DFT results

Q: What does r2SCAN give for hexagonal AuGeN [P63cm]?
A: The magnetic moment per atom is 0.00 μB/atom.

Task: estimate the r2SCAN+rVV10 result for orthorhombic TaO2(NO3) [Cmce].
Answer: magnetic moment per atom 0.00 μB/atom

Task: estimate the r2SCAN result for tetragonal Ru4AlSi3 (ruthenium aluminum silicide) [I4/mmm].
Answer: magnetic moment per atom 0.00 μB/atom

Task: estimate the r2SCAN result for rhombohedral LaAu2InO4 (lanthanum gold indium oxide) [R3].
Answer: magnetic moment per atom 0.00 μB/atom

Task: estimate the r2SCAN+rVV10 result for trigonal TiAuP (titanium gold phosphide) [P3].
Answer: magnetic moment per atom 0.00 μB/atom

Task: estimate the r2SCAN+rVV10 result for trigonal Bi2Sb4Te3 [P-3m1].
Answer: magnetic moment per atom 0.00 μB/atom

Task: estimate the r2SCAN+rVV10 result for monoclinic Ge2Se3 [C2].
Answer: magnetic moment per atom 0.00 μB/atom

Task: estimate the r2SCAN result for Ba3NbO6 [P1] (remark: the magnetic order is undecided).
Answer: magnetic moment per atom 0.10 μB/atom

Q: What does r2SCAN give for monoclinic Zn2HfO4 (zinc hafnium oxide) [Cc]?
A: The magnetic moment per atom is 0.00 μB/atom.

Task: estimate the r2SCAN result for hexagonal Co3Si5 (cobalt silicide) [P-6m2].
Answer: magnetic moment per atom 0.00 μB/atom

Q: What does r2SCAN give for orthorhombic Ca3AsN [Pnma]?
A: The magnetic moment per atom is 0.00 μB/atom.

Q: What does r2SCAN give for cubic intermetallic HfCoRhSn [F-43m]?
A: The magnetic moment per atom is 0.50 μB/atom.

Q: What does r2SCAN+U give for Cu6HfO8 [Fm-3m]?
A: The magnetic moment per atom is 0.00 μB/atom.

Task: estimate the r2SCAN result for orthorhombic LiNi8Si2 (lithium nickel silicide) [Immm] (remark: the magnetic order is undecided).
Answer: magnetic moment per atom 0.02 μB/atom

Q: What does r2SCAN give for monoclinic Sr2La2O5 (strontium lanthanum oxide) [C2/m]?
A: The magnetic moment per atom is 0.00 μB/atom.

Q: What does HSE06 give for Hf2GeN4 [Pnma]?
A: The magnetic moment per atom is 0.00 μB/atom.

Q: What does HSE06 give for KBiScOsO6 [P21]?
A: The magnetic moment per atom is 0.00 μB/atom.

Task: estimate the r2SCAN result for La2TiO5 [C2/m].
Answer: magnetic moment per atom 0.00 μB/atom

Q: What does r2SCAN+U+rVV10 give for orthorhombic FeGeF7 [Pnna]?
A: The magnetic moment per atom is 0.00 μB/atom.

Q: What does r2SCAN+rVV10 give for Ca6As2S3 [C2/m]?
A: The magnetic moment per atom is 0.00 μB/atom.

Q: What does r2SCAN give for tetragonal Ni2Pd9CdTe2 (nickel palladium cadmium telluride) [P4/mmm] (remark: the magnetic order is undecided)?
A: The magnetic moment per atom is 0.16 μB/atom.

Q: What does r2SCAN give for orthorhombic Ba6Ni3O10 (barium nickel oxide) [Imm2] (remark: the magnetic order is undecided)?
A: The magnetic moment per atom is 0.13 μB/atom.

Q: What does r2SCAN give for Mn3NiSi4 [P21]?
A: The magnetic moment per atom is 0.00 μB/atom.

Q: What does r2SCAN give for orthorhombic ordered Cs0.25K0.5Li0.25Ge0.5Si0.5 [Pnma]?
A: The magnetic moment per atom is 0.00 μB/atom.